Computed values

According to DFT-r2SCAN, CsBrF6 (space group R-3m) (+3% uniaxial strain along [0001]) has an elastic strain energy of 0.290 meV atom⁻¹ and a stress along the uniaxial loading direction (positive for tension) of 0.437 GPa.
According to PET-OMat-S (machine-learned potential), tetragonal CuPt4Ni3 (space group P4/mmm) (+3% axial strain in the [001] direction) has an elastic strain energy of 4.950 meV atom⁻¹ and a stress along the uniaxial loading direction (positive for tension) of 3.990 GPa.
At the DFT-HSE06 level, tetragonal ordered Al0.5Ga0.5Te (space group P4/nmm) (-1% isotropic strain within the (001) plane) shows an elastic strain energy of 1.636 meV atom⁻¹ and an average in-plane stress (tensile positive) of -1.315 GPa.
At the DFT-r2SCAN level, BaSn2Te3 (space group P-3m1) (+1.2% uniaxial strain along [0001]) shows an elastic strain energy of 0.626 meV atom⁻¹ and a stress along the uniaxial loading direction (positive for tension) of 0.490 GPa.
At the PET-OMat-S (machine-learned potential) level, orthorhombic Pd2CeCaAs2 (space group Pmma) (-2.4% [001] uniaxial strain, lateral dimensions fixed) shows an elastic strain energy of 6.435 meV atom⁻¹ and a stress along the uniaxial loading direction (positive for tension) of -4.159 GPa.
At the DFT-PBEsol level, Hf2Ge (space group I4/mcm) (-1.6% biaxial strain in the (110) plane) (remark: doubtful) shows an elastic strain energy of 9.029 meV atom⁻¹.
According to GFN1-xTB (tight binding), Ir7Sn (space group Fm-3m) (+0.8% uniaxial strain along [110]) has an elastic strain energy of 1.092 meV atom⁻¹ and a stress along the uniaxial loading direction (positive for tension) of 2.581 GPa.
According to DFT-r2SCAN, SC16 gallium(III) arsenide (space group Pa-3) (+1% axial strain in the [110] direction) has an elastic strain energy of 0.767 meV atom⁻¹ and a stress along the uniaxial loading direction (positive for tension) of 1.188 GPa.